DFT results

We ran GGA-PBEsol on GeSiO4 (P63) (-1.5% uniaxial strain along [0001]) and found that its volume is 16 Å³ per atom.